First-principles data

crystal & space group & case & method & minimum surface energy among (001) terminations at the O-rich end of the chemical potential range [J m⁻²] \\
\hline
ilmenite CdO$_{3}$Sn & No. 148 & face: (0 0 1), rich: O & r²SCAN & 0.70 \\